Calculated properties

- Ba3V6O19 in P1, No. 1: r²SCAN formation energy -2.7 eV per atom
- Bi2Sr5O2 in Pbam, No. 55: G0W0 from r²SCAN (with r²SCAN's spin-orbit coupling added) theoretical least direct gap by G0W0 with spin-orbit coupling 1.54 eV, theoretical excess of the least direct gap over the band gap by G0W0 with spin-orbit coupling 0.00 eV
- BiPd3 (001) surface in Pmma, No. 51: r²SCAN surface energy 0.9 J/m²
- Zn3Pt3NiTi in Pm, No. 6: r²SCAN volume 14 Å³ per atom
- HT-TiPtGe in Pnma: r²SCAN bulk modulus 187 GPa
- Pt7OsRu8VSc15 (10-14) surface in R3m, No. 160: r²SCAN surface energy 2.0 J/m²
- BiPbAgO2Te (001) surface in P4/nmm, No. 129: r²SCAN+rVV10 ionization potential 2.9 eV
- W2Mg3O10 in Pbcn, No. 60: r²SCAN+U shear modulus 58 GPa, Young's modulus 153 GPa
- Ga4CoMg in Pmma, No. 51: r²SCAN+rVV10 density 6.42 g/cm³, energy above competing phases 16 meV/atom, cohesive energy 3.33 eV/atom, states at Fermi level 0.20 per eV per atom
- Ga3RbO5 (0001) surface in R-3c, No. 167: r²SCAN ionization potential 3.3 eV
- Sc7Ge2B10Bi in P3m1, No. 156: r²SCAN density 4.98 g/cm³, energy above competing phases 119 meV/atom, cohesive energy 5.74 eV/atom, states at Fermi level 0.39 per eV per atom
- Sn2Mg7Na2As8 in P-4m2, No. 115: r²SCAN+rVV10 bulk modulus 48 GPa
- MoCrO4 in C2/m, No. 12: r²SCAN+U shear modulus 66 GPa, Young's modulus 175 GPa
- CoNpC in P42/mmc, No. 131: r²SCAN net magnetic moment 0.0 μB per atom
- IrNaSi in P4/nmm, No. 129: r²SCAN formation energy -0.6 eV per atom
- MgCs2Te2 (100) surface in P42/mcm, No. 132: r²SCAN+rVV10 semilocal ionisation energy 3.61 eV, semilocal electron affinity 0.96 eV